Computed values

We ran r²SCAN+U on NaInNpBr6 (P-31c) and found that its mean atoms-in-molecules (AIM) charge on Na is 0.88 e, its mean atoms-in-molecules (AIM) charge on In is 0.81 e, its mean atoms-in-molecules (AIM) charge on Np is 2.17 e and its mean atoms-in-molecules (AIM) charge on Br is -0.64 e.

We ran HSE06 on NiCu4Sn (Pmmn) and found that its calculated energy gap is 0.00 eV.